First-principles data

Calculations on an O atom (in C2H3O2; bonded to C; accepting an H bond from O) of the adsorbed product of the step OH* + AcOH → OAc* + H2O on hydroxylated rutile SnO₂(110) with surface densities of 4.7 terminal and 4.7 bridging OH per nm² (coverage 0.78 per nm²) with r2SCAN+rVV10 (remark: the product may have lower forms) yield a bond length O-C of 1.24 Å, a hydrogen-bond length from H to its acceptor (accepted from O) of 1.43 Å and a height above the adsorbate-free surface's top heavy atom of 1.2 Å.
With r2SCAN+rVV10, we obtain for an O atom (in C4H10AlO; bonded to C and Al) of the adsorbed product of the step Si-H* + AlMe2(OiPr) → Si-AlMe(OiPr)* + CH4 on Si0.5Ge0.5(100)-(2×1), with one H on each dimer atom (coverage 0.82 per nm²) (remark: one random arrangement of the alloy; the product may have lower forms) a bond length O-C of 1.42 Å, a bond length O-Al of 1.69 Å and a height above the adsorbate-free surface's top heavy atom of 3.4 Å.